Ni₆In₂AlSn₃ in Pmm2, #25 was studied in r2SCAN, where its states at Fermi level with spin-orbit coupling equals 0.50 per eV per atom.

Sc3Ir2Ga4 in C2/m was studied in r2SCAN, where its states at Fermi level with spin-orbit coupling equals 0.43 per eV per atom.

Ca₂RuSn₃ in P6₃/mmc, #194 was studied in r2SCAN, where its states at Fermi level with spin-orbit coupling equals 0.13 per eV per atom.

InGe₂SbTe₅ in P3m1, #156 was studied in r2SCAN+rVV10, where its states at Fermi level with spin-orbit coupling equals 0.32 per eV per atom.

Within r2SCAN, Pd5Pt5Al2 in C2/m is found to have a states at Fermi level with spin-orbit coupling of 0.72 per eV per atom.

Within r2SCAN, Ba₂Pd₆GeTe in C2/m, #12 is found to have a states at Fermi level with spin-orbit coupling of 0.33 per eV per atom.

Ta₂Te₃Se in P-6m2, #187 was studied in r2SCAN+rVV10, where its states at Fermi level with spin-orbit coupling equals 0.63 per eV per atom.

Within r2SCAN, PaSc₃Tc₃ in R3m, #160 is found to have a states at Fermi level with spin-orbit coupling of 0.86 per eV per atom.

YbIr₆Si₄ in P-6m2, #187 was studied in r2SCAN, where its states at Fermi level with spin-orbit coupling equals 0.87 per eV per atom.

Within r2SCAN, Ag4Au2Ga in P-1 is found to have a states at Fermi level with spin-orbit coupling of 0.29 per eV per atom.

Within r2SCAN, Co₄PdPt₃ in C2/m, #12 is found to have a states at Fermi level with spin-orbit coupling of 0.74 per eV per atom.

Within r2SCAN+rVV10, Li₂ScPaTe₄ in P2/m, #10 is found to have a states at Fermi level with spin-orbit coupling of 0.42 per eV per atom.

Rb₂CuTe₂ in C2/m, #12 was studied in r2SCAN+rVV10, where its states at Fermi level with spin-orbit coupling equals 0.33 per eV per atom.

Within r2SCAN, NbW₄Cr in P4/mmm, #123 is found to have a states at Fermi level with spin-orbit coupling of 0.44 per eV per atom and a cohesive energy with spin-orbit coupling of 6.64 eV/atom.

La₄RuTe₃ in P2/c, #13 was studied in r2SCAN+rVV10, where its states at Fermi level with spin-orbit coupling equals 0.27 per eV per atom.

Ba₂FeIr₃O₁₂ in R-3m, #166 was studied in r2SCAN, where its states at Fermi level with spin-orbit coupling equals 0.29 per eV per atom.